2H-AlN, carbon on the nitrogen site adjacent to yttrium on the aluminum site, charge 0, spin 1/2, about C3v symmetry, nucleus: Al with 4 N at 1.89 to 1.95 Å, 7.15 Å from the atom with the most spin / r²SCAN on HSE06 geometries (remark: the isotropic part lacks core polarization) / isotropic ²⁷Al hyperfine coupling a 1.32 MHz / axial ²⁷Al hyperfine coupling b (A∥ = a + 2b) 0.29 MHz
α-Al2O3, fluorine on the oxygen site adjacent to yttrium on the aluminum site, charge 0, spin 1/2, about C1 symmetry, nucleus: Al with 6 O at 1.77 to 2.00 Å, 3.6 Å from the atom with the most spin / HSE06 (remark: this charge is never the stable one; the isotropic part lacks core polarization) / isotropic ²⁷Al hyperfine coupling a 30.3 MHz / axial ²⁷Al hyperfine coupling b (A∥ = a + 2b) 1.41 MHz